When full-Heusler NbFe2Al (Fm-3m) is calculated with HSE06, the a-axis length is 5.846 Å, the mass density is 7.698 g/cc, the mean NN distance is 2.531 Å, the shortest Nb–neighbor distance in the first coordination shell is 2.531 Å and the longest center-to-vertex distance in the Nb coordination polyhedron is 2.531 Å.